Calculated properties

Q: What does hybrid DFT (HSE06) give for Ge3Si3C2 in R3m?
A: The volume per atom is 15.8 Å³ per atom.

Task: estimate the DFT (PBEsol) result for Mg₅PbSe₆ in C2/m, No. 12.
Answer: theoretical lowest direct band-gap energy E_dir 2.472 eV

Q: What does DFT (PBEsol) give for LaSF in P-6m2?
A: The ε_∞ (isotropic average) is 5.921, the static refractive index n(0) averaged over directions is 2.433 and the birefringence (n_e − n_o) is 0.066.
Measurements on LaSF (tetragonal, PbFCl type, P4/nmm) find a refractive index of 2.06 (least principal value, immersion).

Q: What does HSE06+BSE give for CaO₆V₂ in C2/m, No. 12?
A: The exciton binding energy (lowest direct state) is 1.924 eV and the E_X (lowest bright state) is 2.592 eV.

Q: What does DFT (r2SCAN) give for BaSr3Ca4Sb4 in Amm2?
A: The average nearest-neighbor distance around Ba (CN = 13) is 3.931 Å.

Task: estimate the TM result for Cu₃FrS₂ in P-3m1, No. 164.
Answer: formation energy per atom -0.42 eV per atom

Q: What does DFT (r2SCAN) give for TaAu in Cmcm (remark: without LO-TO splitting)?
A: The highest optical phonon frequency at Γ is 176 1/cm.

Task: estimate the DFT (r2SCAN) result for Mn₆Mo₂W in Fmmm, No. 69 (remark: doubtful).
Answer: ρ 9.064 g/cm^3, mean nearest-neighbour distance 2.627 Å, lattice parameter a 4.491 Å, b lattice parameter 8.546 Å, length of lattice vector c 13.47 Å and average nearest-neighbor distance around Mo (CN = 14) 2.825 Å

Q: What does HISS give for AlMgRh₂ in P4/mmm, No. 123?
A: The average DOS within approximately ±0.2 eV of the Fermi level is 0.212 states/eV per atom, the mean magnitude of the group velocity on the Fermi surface is 10.04 10⁵ m/s, the Hill shear modulus is 102.5 GPa, the E_Hill is 256.0 GPa, the single-crystal elastic constant C11 is 325.4 GPa and the single-crystal elastic constant C12 is 103.1 GPa.

Task: estimate the DFT (PBEsol) result for ScTaO4 in C2/m.
Answer: electron effective mass 0.93 m_e

Task: estimate the r2SCAN+D3(BJ) result for Cu₂GaInO₄ in P-6m2, No. 187.
Answer: electron effective mass 0.53 m_e

Task: estimate the DFT (r2SCAN) result for monoclinic HfO₂ in P2₁/c, No. 14 (under 2 GPa pressure).
Answer: maximum first-shell bond length around oxygen 2.236 Å and relative volume change -1.055 %

Q: What does DFT (PBEsol) give for W3TiC2Si2 in P3m1?
A: The volume per atom is 12.6 Å³ per atom.

Task: estimate the PET-OMat-S (machine-learned potential) result for Cl₄Cs₂Zn in I4/mmm, No. 139.
Answer: Hill shear modulus 6.59 GPa, E_Hill 17.10 GPa, single-crystal elastic constant C11 23.85 GPa, single-crystal elastic constant C12 6.40 GPa, single-crystal elastic constant C13 9.93 GPa and single-crystal elastic constant C33 28.06 GPa

Task: estimate the SevenNet-l3i5 (machine-learned potential) result for SbVZr in I4/mmm, No. 139.
Answer: min. optical phonon freq. at Γ (imag. as negative) 96.30 1/cm

Task: estimate the DFT (r2SCAN) result for La2GeTiO6 in R-3.
Answer: volume per atom 13.4 Å³ per atom

Q: What does SevenNet-0 (machine-learned potential) give for CuOSc₂ in R3m, No. 160 ((0001)-plane biaxial strain: +3%)?
A: The E_strained − E_unstrained is 9.927 meV/atom and the direction-averaged in-plane stress σ_ip (positive for tension) is 3.836 GPa.

Q: What does SG4 give for GaMgRu in Pmmm, No. 47 ((100) in-plane biaxial strain of +2.4%, no out-of-plane cell relaxation)?
A: The theoretical E_gap is 0.00 eV.

Q: What does PET-OMat-S (machine-learned potential) give for AuNi₄Zr in F-43m, No. 216?
A: The volume per atom is 13.3 Å³ per atom.

Task: estimate the DFT (r2SCAN) result for AuLaO₂ in R-3m, No. 166 (under 12 GPa pressure).
Answer: min. optical phonon freq. at Γ (imag. as negative) 82.01 1/cm, ε_∞ (isotropic average) 5.073, static refractive index n(0) averaged over directions 2.252 and birefringence (n_e − n_o) -0.084

Task: estimate the DFT (PBEsol) result for CSnYZr in P-3m1, No. 164 (at the lattice parameters of ScZrSnC).
Answer: ρ_c (phonon-limited, 300 K) 204.6 micro-ohm cm

Task: estimate the DFT (r2SCAN) result for CoNi₃ in R-3m, No. 166 (remark: without LO-TO splitting).
Answer: highest optical phonon frequency at Γ 302 1/cm

Task: estimate the DFT (r2SCAN) result for CdMg₂Se₄Zn in Cm, No. 8 ((001)-plane biaxial strain: +0.8%).
Answer: volume per atom 26.2 Å³ per atom

Task: estimate the r2SCAN+D3(BJ) result for NiPtTe₄ in P2/m, No. 10.
Answer: theoretical E_gap 0.00 eV